The (100) surface of Pt8Al (I4/mmm) (16.5 Å film) was studied in HSEsol, where its work function φ equals 5.2 eV. Within DFT (PBEsol), a (010) slab of W₃Ag (Immm) (8.8-Å-thick slab) is found to have a work function φ of 5.0 eV. Within r2SCAN meta-GGA, a (100) slab of rutile-type IrO₂ (11.2-Å-thick slab) (remark: doubtful: the cells may differ in a second way, such as a distortion that only some of them made, so their differences needn't come from the stated change) is found to have a work function φ of 6.2 eV. Within r2SCAN+rVV10, a (101̄0) slab of PdNiGe (P6̄2m) (16.1-Å-thick slab) is found to have a work function φ of 4.7 eV. A (112̄0) slab of Nb₃VGa₂C₂ (P3m1) (4.6-Å-thick slab) was studied in r2SCAN meta-GGA, where its work function φ equals 3.8 eV. A (110) slab of Y₂ZnIn (P4/mmm) (7.6-Å-thick slab) was studied in DFT-LDA, where its work function φ equals 3.9 eV. Within r2SCAN+SOC, a (110) slab of RuPt₈ (I4/mmm) (5.9-Å-thick slab) is found to have a work function φ of 5.6 eV. Within HSE06 hybrid DFT, a (100) slab of Ga₅Al₇ (C2/m) (13.1-Å-thick slab) is found to have a work function φ of 4.3 eV. A slab model of the (112̄0) surface of ScMoC₂ (~8 Å thick, indexed on the ordered crystal's axes, outermost Sc replaced by Y) was studied in r2SCAN meta-GGA (remark: doubtful), where its work function φ equals 3.1 eV. Within r2SCAN+SOC, a (010) slab of TaNb₃C₂ (Pmn2₁) (10.9-Å-thick slab) is found to have a work function φ of 3.3 eV. Within DFT-LDA, a (110) slab of TaAu₅ (P4/mmm) (4.1-Å-thick slab) is found to have a work function φ of 5.0 eV. Within r2SCAN+D3(BJ), a (010) slab of Ba₆O₅F (C2/m) (11.6-Å-thick slab) is found to have a work function φ of 2.6 eV. Within vdW-DF2, a (112̄0) slab of Co₂PdNi (P6̄m2) (5.1-Å-thick slab) is found to have a work function φ of 4.6 eV. Within r2SCAN meta-GGA, a (110) slab of MgPd₂Ga (Fm3̄m) (8.7-Å-thick slab) is found to have a work function φ of 4.5 eV. A (112̄0) slab of BaZnAl₂ (R3̄m) (8.6-Å-thick slab) was studied in TM, where its work function φ equals 3.3 eV. Within r2SCAN+rVV10, a (100) slab of Sr₃Au₂In₇ (C2/m) (10.0-Å-thick slab) is found to have a work function φ of 3.5 eV. A (110) slab of CaMg₄La₅ (P4/mmm) (11.1-Å-thick slab) was studied in r2SCAN meta-GGA, where its work function φ equals 3.0 eV. A (0001) slab of Fe₃Pt (P6₃/mmc) (10.6-Å-thick slab) was studied in r2SCAN meta-GGA, where its work function φ equals 5.0 eV. A 2D form of GeC (P2/m) (3L) was studied in OFR2, where its work function φ equals 4.3 eV. The (001) surface of Al2VO5 (Cmcm) (14.3 Å film) was studied in DFT (PBEsol), where its work function φ equals 5.1 eV. Within HISS, a (100) slab of beta-ZrSi (7.5-Å-thick slab) is found to have a work function φ of 4.0 eV. Within r2SCAN+D3(BJ), a (100) slab of W₂IrRh (I4/mmm) (9.7-Å-thick slab) is found to have a work function φ of 4.7 eV. Within r2SCAN+D3(BJ)-ATM, a (110) slab of Ta₄Rh (I4/m) (5.0-Å-thick slab) is found to have a work function φ of 4.1 eV. Within HSE12s, a (010) slab of Sc₃CoAg₂ (Cmmm) (6.8-Å-thick slab) is found to have a work function φ of 3.3 eV. Within DFT (PBEsol), a (001) slab of Pd₄Cu₃In₂ (C2/m) (15.9-Å-thick slab) is found to have a work function φ of 4.5 eV. The (001) surface of NbVMo3 (Cmcm) (6.6 Å film) was studied in r2SCAN+D3(BJ)-ATM, where its work function φ equals 4.7 eV. A (010) slab of Zr₆FeCo₅ (Cmmm) (20.0-Å-thick slab) was studied in r2SCAN+rVV10, where its work function φ equals 4.1 eV. Within vdW-DF-cx, the (110) surface of Ru2Ir3Zn (P4/mmm) (7.6 Å film) is found to have a work function φ of 5.3 eV. A (0001) slab of heazlewoodite-type Ni₃Se₂ (19.0-Å-thick slab) was studied in v2-sregTM, where its work function φ equals 5.3 eV. A (001) slab of ZrTaO₄ (P2₁/c) (5.3-Å-thick slab) was studied in DFT-LDA (remark: doubtful), where its work function φ equals 4.7 eV. The (101) surface of Hf2Au2In (P42/mnm) (10.2 Å film) was studied in vdW-DF-cx, where its work function φ equals 3.7 eV. A (101̄0) slab of Sr₆ZnBi₂ (P6̄2m) (7.6-Å-thick slab) was studied in DFT (PBEsol), where its work function φ equals 2.6 eV.